Q: What does ωB97M-V//ωB97X-D3(BJ) give for the electron-attachment-induced cleavage of vapor-phase CH2I2 into neutral CH2I and the atomic iodine anion (remark: not checked against measurements)?
A: The thermochemical threshold energy at 0 K is -0.83 eV.